Computed values

Formula; Symmetry; Functional; Volume per atom [Å³/atom]
B1 Pd5; C2/m; r²SCAN; 13.9